We ran AK13 on I substituting for Se (next to 3 Cr and 1 Mn) in Mn2Cr3AlSe8 (R-3m) (1 in 16) and found that its net spin moment of the cell is 39 μB and its largest spin moment on one atom is 4.457 μB.
We ran HISS on a sheet of SiSe (Cmc21) (2 layers) and found that its ionization potential is 5.47 eV.
We ran r2SCAN+D3(BJ) on a two-dimensional (2D) nanosheet of monoclinic HfTaSe2Te2 (Cm) (layer count 2) (remark: doubtful) and found that its work function is 4.51 eV.
We ran GGA-PBEsol on Ge substituting for Ga in ZnGaAsS (R3m) (1 in 13) (remark: doubtful) and found that its substitution energy is 1.45 eV.